GGA-PBEsol run on fcc Rh Σ7 (321)[-111] symmetrical tilt boundary containing Mn, solute concentration at the boundary of 1 atom/0.81 nm² (remark: only its sign in r2SCAN was checked against measurements) finished: change in ideal work of separation per segregant atom, Rice-Wang thermodynamic model, segregant at its most favourable site on either fracture surface (negative if embrittling) = -0.32 eV
GGA-PBEsol run on Al at the coincidence interface of Mo(110) with N-terminated TiN(111), one solute atom per 0.98 nm², matched at 14:13 surface cells, rotated by 0.8°, TiN strained by 0.2% and -2.7% (remark: the same calculation in r2SCAN missed its lab check; an idealized interface, with no sites tried inside the TiN; the fracture surfaces are metastable) finished: change in ideal work of separation per segregant atom, Rice-Wang thermodynamic model, segregant on the TiN fracture surface (negative if embrittling) = -2.00 eV
GGA-PBEsol run on Ru occupying an Al site at the coincidence-site-lattice Σ5 (310)[001] symmetric tilt boundary in θ-CuAl2, solute concentration at the boundary of 1 atom/0.91 nm² (remark: not checked against measurements) finished: change in ideal work of separation per segregant atom, Rice-Wang thermodynamic model, segregant at its most favourable site on either fracture surface (negative if embrittling) = 0.27 eV
GGA-PBEsol run on interstitial C at the Σ5 (210)[001] symmetric tilt grain boundary in L12 Al3Sc, solute concentration at the boundary of 1 atom/1.12 nm² (remark: not checked against measurements) finished: change in ideal work of separation per segregant atom, Rice-Wang thermodynamic model, segregant at its most favourable site on either fracture surface (negative if embrittling) = -0.51 eV
GGA-PBEsol run on Ta segregant at the coincidence interface between Mo(110) and β-Si3N4(0001), one impurity atom per 1.05 nm², near-coincidence match of 15:2 surface cells, in-plane rotation 19.5°, misfit accommodated by straining Si3N4 3.6% and 1.5% (remark: the same calculation in r2SCAN missed its lab check; an idealized interface, with no sites tried inside the Si3N4) finished: Rice-Wang strengthening energy per solute atom (positive = strengthening, negative = embrittling), solute remaining on the Mo surface = 0.29 eV
RPBE run on Sb at the Σ9 (221)[1-10] symmetric tilt grain boundary in fcc Cu, one solute atom per 0.77 nm² (remark: only its sign in r2SCAN was checked against measurements) finished: change in ideal work of separation per segregant atom, Rice-Wang thermodynamic model, segregant at its most favourable site on either fracture surface (negative if embrittling) = -1.46 eV
RPBE run on Cl replacing Si at the (114)[1-10] STGB in C11b MoSi2, solute concentration at the boundary of 1 atom/0.81 nm² (remark: not checked against measurements; the fracture surfaces are metastable) finished: change in Griffith work of interfacial separation per solute atom (Rice-Wang, negative if embrittling), solute kept at the site where cleavage finds it = -2.49 eV
RPBE run on Th at the coincidence interface of Ir(111) with bcc Ta(110), A = 0.77 nm² per solute, coincidence lattice of 6:5 surface meshes, azimuthal rotation 19.5°, Ta strained by 0.8% and -1.3% (remark: the same calculation in r2SCAN missed its lab check; an idealized interface, with no sites tried inside the Ta; the conductor would break within itself first) finished: Rice-Wang strengthening energy per solute atom (positive = strengthening, negative = embrittling), solute remaining on the Ta surface = 0.04 eV
RPBE run on tetragonal-phase MoSi2(110) / TiN(111) (Ti-terminated) coincidence interface containing interstitial N, one impurity atom per 0.71 nm², near-coincidence match of 4:9 surface cells, in-plane rotation 0.1°, misfit accommodated by straining TiN 0.9% and 0.6% (remark: the same calculation in r2SCAN missed its lab check; an idealized interface, with no sites tried inside the TiN; the conductor would break within itself first) finished: change in ideal work of separation per segregant atom, Rice-Wang thermodynamic model, segregant on the TiN fracture surface (negative if embrittling) = -2.06 eV
r²SCAN run on Ti at the Σ17 (530)[001] symmetric tilt grain boundary in bcc Mo, one solute atom per 0.87 nm² (remark: only its sign was checked against measurements) finished: change in ideal work of separation per segregant atom, Rice-Wang thermodynamic model, segregant at its most favourable site on either fracture surface (negative if embrittling) = -0.35 eV, change in work of separation per area, solute in the most favourable surface site on either side of the fracture = -0.06 J m⁻²
RPBE run on fcc Al Σ7 (321)[-111] symmetrical tilt boundary containing Pb, solute concentration at the boundary of 1 atom/1.19 nm² (remark: only its sign in r2SCAN was checked against measurements) finished: change in ideal work of separation per segregant atom, Rice-Wang thermodynamic model, segregant at its most favourable site on either fracture surface (negative if embrittling) = -1.11 eV
RPBE run on interstitial H at the coincidence interface of CoAl(110) with Si-terminated 3C-SiC(111), one impurity atom per 0.90 nm², near-coincidence match of 8:11 surface cells, in-plane rotation 12.4°, misfit accommodated by straining SiC 3.1% and -3.3% (remark: the same calculation in r2SCAN missed its lab check; an idealized interface, with no sites tried inside the SiC; the host has moments that may be an artifact; the interface was relaxed in a higher electronic state) finished: change in ideal work of separation per segregant atom, Rice-Wang thermodynamic model, segregant on the CoAl fracture surface (negative if embrittling) = -0.59 eV
GGA-PBEsol run on In at the coincidence interface of Cu(111) with N-terminated WC-type TaN(0001), one solute atom per 0.66 nm², matched at 4:3 surface cells, rotated by 30°, TaN strained by -0.6% and -0.6% (remark: the same calculation in r2SCAN missed its lab check; an idealized interface, with no sites tried inside the TaN; the fracture surfaces are metastable) finished: change in ideal work of separation per segregant atom, Rice-Wang thermodynamic model, segregant on the TaN fracture surface (negative if embrittling) = -1.29 eV
GGA-PBEsol run on Ta at a Σ = 13 (31-40)[0001] symmetric tilt GB in hexagonal close-packed Ru, solute concentration at the boundary of 1 atom/0.83 nm² (remark: only its sign in r2SCAN was checked against measurements) finished: change in ideal work of separation per segregant atom, Rice-Wang thermodynamic model, segregant at its most favourable site on either fracture surface (negative if embrittling) = 0.46 eV
r²SCAN run on Ta on the Co site at the Σ11 (113)[1-10] symmetric tilt grain boundary in fluorite CoSi2, solute concentration at the boundary of 1 atom/0.94 nm² (remark: not checked against measurements; the host has moments that may be an artifact; the fracture surfaces are metastable) finished: change in ideal work of separation per segregant atom, Rice-Wang thermodynamic model, segregant at its most favourable site on either fracture surface (negative if embrittling) = -0.84 eV, change in work of separation per area, solute in the most favourable surface site on either side of the fracture = -0.14 J m⁻², fracture-surface segregation energy, lowest over the sites of both surfaces, relative to substitutional solute in bulk CoSi2 (negative = attractive) = -2.60 eV
GGA-PBEsol run on interstitial F segregated to the Al3Sc(111)/WC-structured TaN(0001) interface with Ta termination of the TaN, one impurity atom per 0.87 nm², near-coincidence match of 1:4 surface cells, in-plane rotation 0°, misfit accommodated by straining TaN -1.6% and -1.6% (remark: the same calculation in r2SCAN missed its lab check; an idealized interface, with no sites tried inside the TaN; the conductor would break within itself first) finished: change in ideal work of separation per segregant atom, Rice-Wang thermodynamic model, segregant on the Al3Sc fracture surface (negative if embrittling) = -2.23 eV
GGA-PBEsol run on W at the coincidence interface of Ru(0001) with β-Si3N4(0001), one impurity atom per 1.58 nm², near-coincidence match of 25:3 surface cells, in-plane rotation 30°, misfit accommodated by straining Si3N4 2.6% and 2.6% (remark: the same calculation in r2SCAN missed its lab check; an idealized interface, with no sites tried inside the Si3N4) finished: Rice-Wang strengthening energy per solute atom (positive = strengthening, negative = embrittling), solute remaining on the Ru surface = 0.10 eV
RPBE run on silicon at the coincidence-lattice interface of iridium (111) with the tantalum-terminated (0001) face of WC-type TaN, one impurity atom per 1.02 nm², near-coincidence match of 16:13 surface cells, in-plane rotation 13.9°, misfit accommodated by straining TaN 2.7% and 2.7% (remark: the same calculation in r2SCAN missed its lab check; an idealized interface, with no sites tried inside the TaN; the conductor would break within itself first) finished: Rice-Wang strengthening energy per solute atom (positive = strengthening, negative = embrittling), solute remaining on the Ir surface = -0.67 eV
RPBE run on interstitial C at the coincidence interface of Al-terminated θ-CuAl2(001) with TiN(001), one impurity atom per 0.72 nm², near-coincidence match of 1:4 surface cells, in-plane rotation 0°, misfit accommodated by straining TiN 0.3% and 0.3% (remark: the same calculation in r2SCAN missed its lab check; an idealized interface, with no sites tried inside the TiN) finished: change in ideal work of separation per segregant atom, Rice-Wang thermodynamic model, segregant on the CuAl2 fracture surface (negative if embrittling) = -0.14 eV
GGA-PBEsol run on interstitial H at the Si-terminated CoSi2(111) ∥ Ta-terminated WC-prototype TaN(0001) coincidence interface, one impurity atom per 0.86 nm², near-coincidence match of 7:12 surface cells, in-plane rotation 10.9°, misfit accommodated by straining TaN -2.2% and -2.2% (remark: the same calculation in r2SCAN missed its lab check; an idealized interface, with no sites tried inside the TaN; the conductor would break within itself first) finished: change in ideal work of separation per segregant atom, Rice-Wang thermodynamic model, segregant on the CoSi2 fracture surface (negative if embrittling) = -0.13 eV
GGA-PBEsol run on Cl at the Ir/SiO2 coincidence phase boundary, (111) plane of Ir against the O-terminated (0001) plane of α-quartz SiO2, one impurity atom per 0.83 nm², near-coincidence match of 13:4 surface cells, in-plane rotation 13.9°, misfit accommodated by straining SiO2 -0.4% and -0.4% (remark: the same calculation in r2SCAN missed its lab check; an idealized interface, with no sites tried inside the SiO2; the partner has distorted; the fracture surfaces are metastable; the bare oxygen-rich face may have a lower form) finished: Rice-Wang strengthening energy per solute atom (positive = strengthening, negative = embrittling), solute remaining on the Ir surface = -2.06 eV
r²SCAN run on Cl substituting for Co at the coincidence interface of Si-terminated CoSi2(111) with bcc Ta(110), A = 1.22 nm² per solute, coincidence lattice of 5:8 surface meshes, azimuthal rotation 24.7°, Ta strained by 0.5% and -1.5% (remark: this method missed its lab check; an idealized interface, with no sites tried inside the Ta; the conductor would break within itself first) finished: Rice-Wang strengthening energy per solute atom (positive = strengthening, negative = embrittling), solute remaining on the Ta surface = -4.58 eV, change in the Griffith work of interfacial separation due to the solute (solute on the Ta fracture surface) = -0.60 J m⁻²
r²SCAN run on interstitial O at the metastable form of the coincidence interface of C54 TiSi2(001) with N-terminated TiN(111), a single solute atom per 1.38 nm², 7:19 in-plane cell ratio, misoriented by 4.2°, TiN strained -3.1%/-3.6%, shortest axis taken as a and longest as c (remark: this method missed its lab check; an idealized interface, with no sites tried inside the TiN; the clean interface may be only metastable; the fracture surfaces are metastable; the host has moments that may be an artifact; the conductor would break within itself first) finished: change in ideal work of separation per segregant atom, Rice-Wang thermodynamic model, segregant on the TiSi2 fracture surface (negative if embrittling) = -2.38 eV, ΔW_sep (solute on the TiSi2 fracture surface) = -0.28 J m⁻²
GGA-PBEsol run on RuAl (CsCl prototype), Σ5 (310)[001] symmetric tilt grain boundary, interstitial F, solute concentration at the boundary of 1 atom/0.84 nm² (remark: not checked against measurements) finished: change in ideal work of separation per segregant atom, Rice-Wang thermodynamic model, segregant at its most favourable site on either fracture surface (negative if embrittling) = -2.82 eV
r²SCAN run on C at the coincidence heterointerface of Cu(111) on Si-terminated 3C-SiC(111), one impurity atom per 0.72 nm², near-coincidence match of 13:9 surface cells, in-plane rotation 13.9°, misfit accommodated by straining SiC -1.4% and -1.4% (remark: this method missed its lab check; an idealized interface, with no sites tried inside the SiC; the conductor would break within itself first) finished: Rice-Wang strengthening energy per solute atom (positive = strengthening, negative = embrittling), solute remaining on the Cu surface = 0.04 eV, change in the Griffith work of interfacial separation due to the solute (solute on the Cu fracture surface) = 0.01 J m⁻²
RPBE run on S substituting for Si at the coincidence interface of B20 CoSi(001) with Ta-terminated WC-type TaN(0001), one impurity atom per 1.54 nm², near-coincidence match of 8:21 surface cells, in-plane rotation 0°, misfit accommodated by straining TaN -0.5% and -1.5% (remark: the same calculation in r2SCAN missed its lab check; an idealized interface, with no sites tried inside the TaN; the interface was relaxed in a higher electronic state; the host has moments that may be an artifact; the conductor would break within itself first) finished: change in ideal work of separation per segregant atom, Rice-Wang thermodynamic model, segregant on the TaN fracture surface (negative if embrittling) = -2.06 eV
r²SCAN run on sulfur at the coincidence-lattice interface of rhodium (111) with the nitrogen-terminated (0001) face of WC-type TaN, one impurity atom per 1.00 nm², near-coincidence match of 16:13 surface cells, in-plane rotation 13.9°, misfit accommodated by straining TaN 1.5% and 1.5% (remark: this method missed its lab check; an idealized interface, with no sites tried inside the TaN; the fracture surfaces are metastable; the host has moments that may be an artifact) finished: Rice-Wang strengthening energy per solute atom (positive = strengthening, negative = embrittling), solute remaining on the Rh surface = -2.21 eV, change in the Griffith work of interfacial separation due to the solute (solute on the Rh fracture surface) = -0.35 J m⁻²
r²SCAN run on F solute at the Σ5(310)[001] STGB in fcc Ir, solute concentration at the boundary of 1 atom/0.94 nm² (remark: only its sign was checked against measurements; a lower, rearranged form isn't counted) finished: change in Griffith work of interfacial separation per solute atom (Rice-Wang, negative if embrittling), solute kept at the site where cleavage finds it = -2.34 eV, W_sep(segregated) − W_sep(clean), as-cleaved solute position = -0.40 J m⁻²
GGA-PBEsol run on hcp Ti (11-21)[1-100] symmetric tilt grain boundary containing Cd, solute concentration at the boundary of 1 atom/0.74 nm² (remark: only its sign in r2SCAN was checked against measurements; the host has moments that may be an artifact) finished: change in Griffith work of interfacial separation per solute atom (Rice-Wang, negative if embrittling), solute kept at the site where cleavage finds it = -0.92 eV
r²SCAN run on Ag segregant at the Ti-terminated Cu(111)/TiN(111) coincidence interface, one impurity atom per 0.66 nm², near-coincidence match of 4:3 surface cells, in-plane rotation 30°, misfit accommodated by straining TiN -2.4% and -2.4% (remark: this method missed its lab check; an idealized interface, with no sites tried inside the TiN; the conductor would break within itself first) finished: Rice-Wang strengthening energy per solute atom (positive = strengthening, negative = embrittling), solute remaining on the Cu surface = -0.55 eV, change in the Griffith work of interfacial separation due to the solute (solute on the Cu fracture surface) = -0.13 J m⁻²
r²SCAN run on B at the coincidence boundary between Ru (0001) and 3C-SiC (111) terminated by Si, one impurity atom per 0.76 nm², near-coincidence match of 4:3 surface cells, in-plane rotation 30°, misfit accommodated by straining SiC 1.4% and 1.4% (remark: this method missed its lab check; an idealized interface, with no sites tried inside the SiC; a lower, rearranged form isn't counted) finished: Rice-Wang strengthening energy per solute atom (positive = strengthening, negative = embrittling), solute remaining on the Ru surface = 0.27 eV, change in the Griffith work of interfacial separation due to the solute (solute on the Ru fracture surface) = 0.06 J m⁻²
r²SCAN run on Ni at the Mo/SiO2 coincidence phase boundary, (110) plane of Mo against the O-terminated (0001) plane of α-quartz SiO2, one impurity atom per 1.19 nm², near-coincidence match of 17:6 surface cells, in-plane rotation 4.7°, misfit accommodated by straining SiO2 -0.9% and -4.3% (remark: this method missed its lab check; an idealized interface, with no sites tried inside the SiO2; the partner has distorted; the conductor would break within itself first; the fracture surfaces are metastable; the bare oxygen-rich face may have a lower form) finished: Rice-Wang strengthening energy per solute atom (positive = strengthening, negative = embrittling), solute remaining on the Mo surface = -0.91 eV, change in the Griffith work of interfacial separation due to the solute (solute on the Mo fracture surface) = -0.12 J m⁻²